| Formula | System | Theory | Remark | Result |
|---|---|---|---|---|
| P on Ta's site in amorphous Ta50N32O18 | mean over sites | PBEsol on r²SCAN geometries | not checked against measurements; a learned potential made the glass | E_f of the substitutional defect relative to bulk P and bulk Ta 1.14 eV |
| substitutional Y on the W site in amorphous W36Si14N50 | unweighted average over sites | r2SCAN | not checked against measurements; a learned potential made the glass | E_f of the substitutional defect relative to bulk Y and bulk W -2.17 eV |
| Ir_Rh defect 4.0 Å below the Rh(110) surface | - | rev-vdW-DF2 | this method missed its lab check on pure metals | substitutional formation energy E_form (Ir supplied by solid iridium, Rh removed to solid rhodium) -0.07 eV; E_seg (vs. equivalent site 5.2 Å deep, negative when this site is preferred) -0.01 eV |
| H in place of one Ti atom 0.4 Å below the Si/Ti-terminated TiSi(210) surface | axes b < c < a, H sits at the side of the vacancy, whose formation is included | BEEF-vdW on rescaled rev-vdW-DF2 geometries | the same calculation in rev-vdW-DF2 missed its lab check on pure metals | E_subst(H_Ti) relative to ½ H2(g) and Ti(s) 2.11 eV; E_seg (vs. equivalent site 5.1 Å deep, negative when this site is preferred) -1.33 eV |
| Pt-for-N substitution at one site in the top plane of the N-terminated epsilon-TaN(10-11) surface | platinum relaxes away from the ideal site | BEEF-vdW on rescaled rev-vdW-DF2 geometries | the same calculation in rev-vdW-DF2 missed its lab check on pure metals | substitutional energy of Pt in place of N (Pt from bulk Pt, N to NH3 gas − 3/2 H2) 0.87 eV; E_seg (vs. equivalent site 4.8 Å deep, negative when this site is preferred) -5.72 eV |
| single Ta_N substitution 2.1 Å below the (100) surface of TiN | tantalum relaxes away from the ideal site | r²SCAN+rVV10 on rescaled rev-vdW-DF2 geometries | the same calculation in rev-vdW-DF2 missed its lab check on pure metals; metastable, as a structure with a displaced host atom lies over 1 eV lower | substitutional energy of Ta in place of N (Ta from bulk Ta, N to NH3 gas − 3/2 H2) 12.25 eV; E_seg (vs. equivalent site 4.3 Å deep, negative when this site is preferred) 0.28 eV |
| Rh_Ru defect 0.3 Å below the Ru(10-11) surface | - | RPBE on rescaled rev-vdW-DF2 geometries | the same calculation in rev-vdW-DF2 missed its lab check on pure metals | substitutional formation energy E_form (Rh supplied by solid rhodium, Ru removed to solid ruthenium) -0.38 eV; E_seg (vs. equivalent site 4.4 Å deep, negative when this site is preferred) -0.36 eV |
| molybdenum replacing one silicon atom 0.5 Å beneath the C54-phase TiSi2(131) surface terminated by silicon and titanium | axis convention a < b < c | RPBE on rescaled rev-vdW-DF2 geometries | the same calculation in rev-vdW-DF2 missed its lab check on pure metals | substitutional formation energy E_form (Mo supplied by solid molybdenum, Si removed to solid silicon) 0.75 eV; E_seg (vs. equivalent site 4.6 Å deep, negative when this site is preferred) -0.90 eV |
| Nb_Ni in NiSi(010) (Ni/Si-terminated, site depth 5.0 Å) | lattice parameters b < a < c | RPBE on rescaled rev-vdW-DF2 geometries | the same calculation in rev-vdW-DF2 missed its lab check on pure metals | Nb-for-Ni substitutional energy E_subst (reference states: pure solid Nb, pure ferromagnetic solid Ni) 1.82 eV |
| single In-for-Mo substitution in the uppermost atomic plane of Mo(111) | - | RPBE on rescaled rev-vdW-DF2 geometries | the same calculation in rev-vdW-DF2 missed its lab check on pure metals | substitutional incorporation energy (In source: gaseous InH3 minus 3/2 H2, Mo sink: crystalline Mo) -2.87 eV; E_seg (vs. equivalent site 5.2 Å deep, negative when this site is preferred) -2.72 eV |
| substitutional Mg on the W site in amorphous WSi2 | unweighted average over sites | r2SCAN | not checked against measurements; a learned potential made the glass | E_f of the substitutional defect relative to bulk Mg and bulk W 1.30 eV |
| substitutional Be on the Ir site in amorphous Ir45Ta55 | unweighted average over sites | RPBE on r²SCAN geometries | not checked against measurements; a learned potential made the glass; only 2 sites gave a value | E_f of the substitutional defect relative to bulk Be and bulk Ir 0.71 eV |
| Mo in place of one Ru atom in the top plane of the Al/Ru-terminated RuAl(110) surface | - | BEEF-vdW on rescaled rev-vdW-DF2 geometries | the same calculation in rev-vdW-DF2 missed its lab check on pure metals | substitutional formation energy E_form (Mo supplied by solid molybdenum, Ru removed to solid ruthenium) 0.79 eV; E_seg (vs. equivalent site 4.2 Å deep, negative when this site is preferred) -0.32 eV |
| substitutional K on the Zr site in amorphous Cu50Zr50 | unweighted average over sites | r2SCAN | not checked against measurements; a learned potential made the glass; only 1 site gave a value | E_f of the substitutional defect relative to bulk K and bulk Zr 3.42 eV |
| substitutional Y on the Ru site in amorphous Ru37Ta37N26 | unweighted average over sites | RPBE on r²SCAN geometries | not checked against measurements; a learned potential made the glass; only 2 sites gave a value | E_f of the substitutional defect relative to bulk Y and bulk Ru 0.60 eV |
| H filling a single Rh vacancy 0.8 Å beneath the MnP-type RhSi(011) surface with Si termination | b < a < c, H relaxed to the side of the vacancy, includes forming the vacancy | rev-vdW-DF2 | this method missed its lab check on pure metals; metastable, as the impurity lies lower away from the site | E_subst(H_Rh) relative to ½ H2(g) and Rh(s) 2.11 eV; E_seg (vs. equivalent site 3.3 Å deep, negative when this site is preferred) -0.61 eV |
| Hf substituting for one Si atom at a depth of 4.5 Å in Mo/Si-terminated tetragonal MoSi2(110) | - | RPBE on rescaled rev-vdW-DF2 geometries | the same calculation in rev-vdW-DF2 missed its lab check on pure metals | substitutional formation energy E_form (Hf supplied by solid hafnium, Si removed to solid silicon) 1.62 eV |
| Sc substituting for one Ta atom at a depth of 3.3 Å in Si-terminated TaSi2(10-12) | - | RPBE on rescaled rev-vdW-DF2 geometries | the same calculation in rev-vdW-DF2 missed its lab check on pure metals | substitutional formation energy E_form (Sc supplied by solid scandium, Ta removed to solid tantalum) 0.35 eV; E_seg (vs. equivalent site 4.2 Å deep, negative when this site is preferred) -0.17 eV |
| substitutional Zr on the W site in amorphous W36Si14N50 | unweighted average over sites | r2SCAN | not checked against measurements; a learned potential made the glass | E_f of the substitutional defect relative to bulk Zr and bulk W -2.45 eV |
| Sc in place of one Al atom 4.1 Å below the Al/Co-terminated CoAl(110) surface | - | rev-vdW-DF2 | this method missed its lab check on pure metals | substitutional formation energy E_form (Sc supplied by solid scandium, Al removed to solid aluminum) 0.62 eV |
| Ga in place of one Al atom in the top plane of the Al-terminated NiAl(100) surface | - | RPBE on rescaled rev-vdW-DF2 geometries | the same calculation in rev-vdW-DF2 missed its lab check on pure metals; the clean slab may be magnetic | substitutional incorporation energy (Ga source: gaseous GaH3 minus 3/2 H2, Al sink: crystalline Al) -1.06 eV |
| substitutional Sb on the Ru site in amorphous Ru80P20 | unweighted average over sites | r2SCAN | not checked against measurements; a learned potential made the glass | E_f of the substitutional defect relative to bulk Sb and bulk Ru 0.24 eV |
| Zn on W's site in amorphous Ru46W28N26 | mean over sites | PBEsol on r²SCAN geometries | not checked against measurements; a learned potential made the glass; only 2 sites gave a value | E_f of the substitutional defect relative to bulk Zn and bulk W 1.23 eV |
| Ir in place of one Si atom in the top plane of the Si-terminated Mo3Si(110) surface | - | r²SCAN+rVV10 on rescaled rev-vdW-DF2 geometries | the same calculation in rev-vdW-DF2 missed its lab check on pure metals | substitutional formation energy E_form (Ir supplied by solid iridium, Si removed to solid silicon) 2.07 eV; E_seg (vs. equivalent site 3.2 Å deep, negative when this site is preferred) 0.93 eV |
| substitutional Nb on the Zr site in amorphous ZrB2 | unweighted average over sites | PBEsol on r²SCAN geometries | not checked against measurements; a learned potential made the glass | E_f of the substitutional defect relative to bulk Nb and bulk Zr 0.47 eV |
| Nb in place of one Pd atom 4.5 Å below the Pd(111) surface | - | RPBE on rescaled rev-vdW-DF2 geometries | the same calculation in rev-vdW-DF2 missed its lab check on pure metals | substitutional formation energy E_form (Nb supplied by solid niobium, Pd removed to solid palladium) -2.75 eV |
| one rhodium atom incorporated on the titanium sublattice of Ti5Si3 at 3.8 Å below the Si/Ti-terminated (0001) face | - | rev-vdW-DF2 | this method missed its lab check on pure metals | substitutional formation energy E_form (Rh supplied by solid rhodium, Ti removed to solid titanium) -0.20 eV |
| substitutional Li on the Zr site in amorphous ZrB2 | unweighted average over sites | RPBE on r²SCAN geometries | not checked against measurements; a learned potential made the glass | E_f of the substitutional defect relative to bulk Li and bulk Zr 1.66 eV |
| one Rh atom filling a single W vacancy 5.1 Å beneath the Si-terminated (112) facet of tetragonal-phase WSi2 | - | rev-vdW-DF2 | this method missed its lab check on pure metals | substitutional formation energy E_form (Rh supplied by solid rhodium, W removed to solid tungsten) 0.06 eV |
| substitutional Re on the Pd site in amorphous Pd80Si20 | unweighted average over sites | PBEsol on r²SCAN geometries | not checked against measurements; a learned potential made the glass | E_f of the substitutional defect relative to bulk Re and bulk Pd 1.84 eV |
| Sb substituting for one Si atom at a depth of 5.4 Å in Sc-terminated ScSi(010) | lattice parameters c < a < b | BEEF-vdW on rescaled rev-vdW-DF2 geometries | the same calculation in rev-vdW-DF2 missed its lab check on pure metals; run without spin, though it may be magnetic | substitutional incorporation energy (Sb source: gaseous SbH3 minus 3/2 H2, Si sink: crystalline Si) -0.44 eV |
| one niobium atom incorporated on the rhodium sublattice of RhAl at 4.3 Å below the Al/Rh-terminated (110) face | - | RPBE on rescaled rev-vdW-DF2 geometries | the same calculation in rev-vdW-DF2 missed its lab check on pure metals | substitutional formation energy E_form (Nb supplied by solid niobium, Rh removed to solid rhodium) 3.10 eV |